Calculated properties

rev-vdW-DF2 gives an ordered monolayer of the sulfonic acid C10H5F17O3S (R-SO3H → RSO3* + ½ H2, R = 1H,1H,2H,2H-perfluorodecyl) on clean Ru(0001) (3.17 × 10¹⁴ molecules/cm², 2 per cell) (remark: this kind of calculation missed its lab check) a monolayer thickness (from the uncoated surface's top atom to the molecules', not counting H) of 14.4 Å. rev-vdW-DF2 predicts that an ordered monolayer of the thiol C4H10S (R-SH → RS* + H*, R = butyl, H* on a surface anion) on bare GaN(10-10) (2.43 molecules per nm², 2 per cell) (remark: this kind of calculation missed its lab check) has a monolayer thickness (from the uncoated surface's top atom to the molecules', not counting H) of 3.7 Å.